With DFT-r2SCAN, we obtain for Ca2AlNbO6 (space group Fm-3m) (on the lattice of Sr2AlNbO6) a bulk modulus K of 156 GPa.